Simulation summary

Calculations on a neutral $\mathrm{V_{N}}$ center (next to 6 Ti) in HfTi$_{2}$N$_{3}$ in P-3m1, no. 164 (24 atoms per supercell, pure elements as reference) with PET-MAD-S 1.6 (machine-learned potential) yield an E$_{f}$ of 2.88 eV.

Calculations on a neutral $\mathrm{V_{Hf}}$ center (site 2 of 2) in Hf$_{3}$ZrO$_{8}$ in Amm2, no. 38 (24 atoms per supercell, pure elements as reference) with MACE-MPA-0 (machine-learned potential) yield an E$_{f}$ of 16.28 eV.

Calculations on a neutral $\mathrm{Li_{i}}$ center in YSeH in P-6m2, no. 187 (24 atoms per supercell, pure elements as reference) with PBEsol yield an E$_{f}$ of 0.90 eV.

Calculations on a neutral Si vacancy (site 2 of 2) in GeSi5N8 in I-4 (28-atom cell, from the pure elements) with r²SCAN (remark: doubtful: it includes the strain energy of another functional's geometry) yield an E$_{f}$ of 10.48 eV.